Computed values

crystal & functional & result \\
\hline
⅓ Cl + ⅓ F + ⅓ H on diamond (111) at +1.5% strain & LDA & grafting energy 0.732 eV per site; ionisation potential 6.27 eV; electron affinity 2.25 eV \\
Si(111) terminated with 2/3 H and 1/3 Br & DFT-PBEsol & grafting energy -0.256 eV per site \\